First-principles data

Task: estimate the scalar-relativistic MP2 result for the argon–cobalt neutral-atom pair in isolation (head-on approach along the lowest potential curve found, at the stated c.m. energy) (remark: not checked against measurements; less sure, as one determinant describes the pair poorly).
Answer: internuclear separation at closest approach for E = 3 eV 1.742 Å and internuclear separation at closest approach for E = 3000 eV 0.327 Å

Q: What does one-shot HSE06 on r2SCAN+rVV10 orbitals and geometries give for a free-standing (-101) film of 8 cation layers cut from monoclinic (P21/c) HfO2 (with 1 × (O added as a peroxide) on each face per 35 Å² cell) (remark: this method missed its lab check; the k-mesh can miss a band edge)?
A: The IE from the bulk valence band edge (two-face mean) is 9.11 eV.

Q: What does r2SCAN+rVV10 give for the reaction Al-O + H2 → Al-H + H-O of one molecule with one Al-O bond in Al2O3 (amorphous) (minimum encountered when sampling such bonds) (remark: this method missed its lab check on reaction energies; a learned potential made the glass; the search is unsure in glasses with a metal; includes a lasting rearrangement of the glass)?
A: The Δ_rE relative to the infinitely separated molecule and glass, negative if exoergic is 0.41 eV.

Task: estimate the transition-state theory on optB88-vdW//r2SCAN+rVV10 result for the reaction Mo(MeCp)(CO)2(NO) → O* + C8H7MoNO2* (Mo(MeCp)(CO)2(NO) = dicarbonyl(methylcyclopentadienyl)(nitrosyl)molybdenum) on clean (110) facet of Mo (1.12 nm² supercell, gas pressure 10 Pa) (remark: r2SCAN+rVV10 missed its lab check on sticking probabilities).
Answer: log10 k_r (reverse reaction, k_r in s⁻¹) at 250 °C -22.4 and log10 of the reaction probability per surface collision at 250 °C 0.0

Q: What does RPBE on r2SCAN+rVV10 geometries give for a short-circuited Pd(001)/BaTiO3(001)/Pd(001) capacitor with a tetragonal P4mm film (17 cation planes thick, ending in BaO, fcc Pd strained to fit the film, abrupt single-domain model) (remark: the same calculation in r2SCAN+rVV10 missed its lab check; includes any change in the interface's bonding)?
A: The n-type SBH difference between polarization states (away from minus toward the electrode) is 0.26 eV.

Task: estimate the r2SCAN+rVV10 result for m-ZrO2 (P21/c) (+3% biaxial strain relative to the polar phase's (011) plane, lowest-energy orientation for this phase).
Answer: effective coordination number of Zr 6.7, mean bond length at Zr sites 2.146 Å, effective coordination number of O 3.4 and mean bond length at O sites 2.143 Å

Q: What does r2SCAN+rVV10 give for the reaction [C2H3O2]* + Hf(MeCp)2Me(OMe) → Me* + [C2H3O2]Hf(MeCp)2(OMe)* (Hf(MeCp)2Me(OMe) = methoxo(methyl)bis(methylcyclopentadienyl)hafnium) at a full inhibitor layer of acetic acid (bound by AcOH → C2H3O2* + ½ H2; 6.7 per nm²) on clean (111) facet of Cu (1.48 nm² supercell) (remark: not checked against measurements; a higher saddle may lie on the way; an unconfirmed saddle)?
A: The transition-state energy referenced to the reactants at infinite separation is 1.97 eV and the surface reaction barrier starting from the adsorbed state is 2.57 eV.

Task: estimate the r2SCAN-D4/SMD//B3LYP-D4 with 12 explicit outer waters result for the aqueous equilibrium [SnF(H2O)3]⁺ ⇌ [SnF(OH)(H2O)2] + H⁺ (remark: the same calculation in ωB97M-V/SMD missed its lab check; the method's mean absolute error on like measurements is 2.6 log units).
Answer: acid dissociation exponent at 25 °C 4.0

Q: What does r2SCAN + SOC + Boltzmann transport with a constant mean free path give for CaPtGa in Pnma (after r2SCAN structural relaxation, unit cell with b < a < c) (remark: the same calculation in r2SCAN missed its lab check; the mean Hall coefficient's sign depends on the scattering that is assumed; so anisotropic that a polycrystal's value can lie far from the mean)?
A: The apparent carrier conc. n_Hall at 295 K (from magnitude of avg. R_H) is 4.52 ×10²² cm⁻³ and the μ_H/λ at 295 K (mean free path λ in nm) is 0.785 cm2/V·s.

Q: What does rev-vdW-DF2 give for NHCHCHNH adsorbed on NiAl(110) exposing both Al and Ni atoms?
A: The adsorbate C–C bond length is 1.41 Å.

Q: What does rev-vdW-DF2 give for substitutional Sb at the Si site 3.0 Å below the Co/Si-terminated CoSi(100) surface (remark: this method missed its lab check on pure metals; the clean slab may be magnetic)?
A: The formation energy of substitutional Sb at the Si site relative to SbH3(g) − 3/2 H2(g) and Si(s) is 1.03 eV.

Task: estimate the r²SCAN result for Sr-substituted polar orthorhombic ZrO2 with Sr on 3.12% of cation sites and 1.56% of the O sites vacant to compensate it ((001) epitaxial film, biaxial strain of 0%, alloy modelled by one Zr31SrO63 SQS, spatially uniform switching where the spacer layers turn polar and the polar layers turn into spacers) (remark: not checked against measurements).
Answer: polarization reversal barrier 43.7 meV per formula unit, E_reversed − E_initial (dopants fixed in place) 19.8 meV per formula unit and spontaneous polarization P_s (half the switched charge along c) 46.8 μC/cm2

Q: What does B2GP-PLYP-D3(BJ)//ωB97X-D3(BJ) give for the gas-phase dissociative ionization e⁻ + TiF2(NMe2) → TiF(NMe2)⁺ + F + 2 e⁻ (remark: not checked against measurements)?
A: The 0 K thermochemical threshold energy is 13.04 eV.

Q: What does rev-vdW-DF2 give for an adlayer of atomic I on Si-terminated TaSi2(10-12) (1.53 nm² cell) (remark: not checked against measurements; the surface itself rearranges)?
A: The average formation energy per adsorbate with respect to I2 gas, 7.9 adsorbates/nm² is -1.23 eV.

Task: estimate the RPBE on r2SCAN geometries result for Ta migration by the vacancy mechanism in Al3Sc in Pm-3m (on Al's site, paired with a vacancy of Al) (remark: the same calculation in r2SCAN missed its lab check; sensitive to the numerical settings).
Answer: activation energy of diffusion at a fixed vacancy concentration 1.37 eV

Q: What does PBE0-D3(BJ)//ωB97X-D3(BJ) give for the gas-phase ion-pair formation e⁻ + GaCpMe → GaMe⁺ + Cp⁻ + e⁻ (remark: not checked against measurements)?
A: The 0 K thermochemical threshold energy is 7.29 eV.